Computed values

1. 8H-SiC (space group P63mc), Al atom occupying a Si lattice site (AlSi), Wyckoff site 2b, x = 1/3, y = 2/3, z = 0.75: r²SCAN with HSE06 band edges (remark: further charges may be stable) number of unpaired electrons in the 0 charge state 1, number of unpaired electrons in the -1 charge state 0.00
2. tetragonal SrSnO3 (space group I4/mcm), Sr on Sn's site: r²SCAN with HSE06 band edges (remark: further charges may be stable) number of unpaired electrons in the 0 charge state 0.00, number of unpaired electrons in the -1 charge state 1, number of unpaired electrons in the -2 charge state 0.00
3. gamma-InSe (space group R3m), N on Se's site, site 3a at 0 0 0.28: r²SCAN+rVV10 with HSE06 band edges number of unpaired electrons in the 0 charge state 1, number of unpaired electrons in the -1 charge state 0.00
4. LiAsSe2 (space group Cc), Se on As's site: r²SCAN with HSE06 band edges number of unpaired electrons in the +1 charge state 0.00, number of unpaired electrons in the 0 charge state 1, number of unpaired electrons in the -1 charge state 0.00
5. trigonal Ba2CaTe3 (space group P-3m1), La atom occupying a Ba lattice site (LaBa): r²SCAN+rVV10 with HSE06 band edges number of unpaired electrons in the +1 charge state 0.00, number of unpaired electrons in the 0 charge state 1
6. Cd2ZnS3 (space group Imm2), Zn vacancy: r²SCAN with HSE06 band edges (remark: further charges may be stable) number of unpaired electrons in the +2 charge state 0.00, number of unpaired electrons in the -1 charge state 1, number of unpaired electrons in the -2 charge state 0.00
7. rhombohedral Cd4ZnSe5 (space group R3m), Zn-site vacancy (VZn): r²SCAN+rVV10 with HSE06 band edges number of unpaired electrons in the +2 charge state 0.00, number of unpaired electrons in the 0 charge state 0.00, number of unpaired electrons in the -1 charge state 1, number of unpaired electrons in the -2 charge state 0.00
8. orthorhombic InGaS3 (space group Cmc21), S on the Ga site (SGa): r²SCAN+rVV10 with HSE06 band edges number of unpaired electrons in the +3 charge state 0.00, number of unpaired electrons in the +1 charge state 0.00, number of unpaired electrons in the 0 charge state 1, number of unpaired electrons in the -1 charge state 0.00
9. DyPSe3S (space group P-1), S vacancy: r²SCAN+rVV10 with HSE06 band edges (remark: further charges may be stable) number of unpaired electrons in the +1 charge state 1, number of unpaired electrons in the 0 charge state 0.00
10. zuktamrurite (FeP2), Si atom occupying a P lattice site (SiP): r²SCAN with HSE06 band edges number of unpaired electrons in the +1 charge state 0.00, number of unpaired electrons in the 0 charge state 1, number of unpaired electrons in the -1 charge state 0.00
11. orthorhombic CdZnS2 (space group Pmc21), Cd-site vacancy (VCd): r²SCAN with HSE06 band edges (remark: further charges may be stable) number of unpaired electrons in the +2 charge state 0.00, number of unpaired electrons in the -1 charge state 1, number of unpaired electrons in the -2 charge state 0.00
12. orthorhombic Mg3HgO4 (space group Cmmm), Ni atom occupying a Mg lattice site (NiMg), on the 2a site, fractional coordinates 0, 0, 0: r²SCAN with HSE06 band edges number of unpaired electrons in the +2 charge state 0.00, number of unpaired electrons in the +1 charge state 1, number of unpaired electrons in the 0 charge state 2